First-principles data

## rock-salt YS in Fm-3m, (110) surface, ending in half a plane of YS over YS
r2SCAN results
surface energy: 1.03 J/m²